Computed values

At the DFT-r2SCAN level, a Zn atom (neighbours O at 1.90, 1.94, 2.02, 2.19 and 2.23 Å; nearest metal In at 2.93 Å) in amorphous In-Ga-Zn-O (In:Ga:Zn = 10:1:1) (no defects, quench #5) (remark: not checked against measurements; a learned potential made the glass) shows a ΔE_B(Zn 1s, initial state) with respect to the pristine-film Zn average of -0.36 eV.

According to DFT-r2SCAN, the recoil ejection of SiF(NH2)2 from the surface of reconstructed amorphous Si3N4 with NH2 and NH, plus 5.2 HF per nm² (recoil group: whole SiF(NH2)2, direction: outward normal, surface attachment: 1 Si-N bond, depth of group's Si below highest atom: 1.87 Å, cell: 1.16 nm², temperature: 0 K) (remark: a learned potential made the glass) has a Si–N distance (bond to the surface, before recoil) of 1.72 Å, a mean internal Si-N bond length of the group before the kick of 1.69 Å, an intra-group Si-F bond length in the unkicked structure of 1.62 Å, a mean internal N-H bond length of the group before the kick of 1.01 Å, a net Bader charge on the group before the kick of 0.77 e and a Bader charge on the kicked Si atom before the kick of 3.13 e.

According to ωB97X-D3(BJ), the reaction of WCl4F2 with HF to form WCl3F3 and HCl in the gas phase has a molar activation entropy from infinitely separated reactants along the singlet reaction path at 1 bar and 298 K of -141.8 J/(mol K) and a ZPVE term in the enthalpy barrier for the singlet channel with respect to infinitely separated reactants of -1.6 kJ mol⁻¹.

At the RPBE-D3//r²SCAN+rVV10 level, NH2 adsorbate on a bare m-ZrO2(001) slab (molecular adsorbate, areal density 0.93 nm⁻²) (remark: not checked against measurements; the surface is metastable, as it has a lower form) shows a binding energy to the surface (negative if bound) of -1.41 eV.